DFT results

[RPBE] Mg1 O1 [Fm-3m, #225], under (001)[110] shear, all other stress components relaxed (remark: not checked against measurements): engineering shear strain at peak shear stress = 21 %
[GGA-PBEsol] N1 Nb1 [Fm-3m, #225], under (111)[11-2] shear, all other stress components relaxed (remark: not checked against measurements; in r2SCAN the structure is unstable, or nearly so, even before it's strained; earlier instabilities weren't tested): engineering shear strain at peak shear stress = 10.5 %
[RPBE] N1 Ta1 [P-6m2, #187], WC-type, (11-22)[-1-123] shear, other stress components relaxed (remark: not checked against measurements): engineering shear strain at peak shear stress = 28 %
[GGA-PBEsol] Al2 Au1 [Fm-3m, #225], fluorite phase, (001)[100] shear deformation with the remaining strain components free to relax (remark: not checked against measurements; the structure may change to another form before the highest stress): engineering shear strain at peak shear stress = 17.5 %
[GGA-PBEsol] Ir [Fm-3m], in shear on (001) along [110], other stresses relaxed (remark: not checked against measurements; in r2SCAN an instability sets in before the peak): engineering shear strain at peak shear stress = 17.5 %
[GGA-PBEsol] O3 Sr1 Ti1 [Pm-3m, #221], cubic perovskite phase, pure shear stress on the (001) plane in the [100] direction (remark: not checked against measurements; in r2SCAN the structure is unstable, or nearly so, even before it's strained; earlier instabilities weren't tested): engineering shear strain at peak shear stress = 31.5 %
[r²SCAN] Mo [Im-3m, #229], under (123)[-1-11] shear, all other stress components relaxed (remark: not checked against measurements): engineering shear strain at peak shear stress = 17.5 %
[r²SCAN] Al3 Sc1 [Pm-3m, #221], L12 structure, in shear on (111) along [11-2], other stresses relaxed (remark: not checked against measurements): engineering shear strain at peak shear stress = 21 %
[GGA-PBEsol] Li1 Nb1 O3 [R3c, #161], LiNbO3-type, (0001)[2-1-10] shear, other stress components relaxed (remark: not checked against measurements): engineering shear strain at peak shear stress = 14 %
[r²SCAN] W [Im-3m, #229], under (123)[11-1] shear, all other stress components relaxed (remark: not checked against measurements): engineering shear strain at peak shear stress = 22.5 %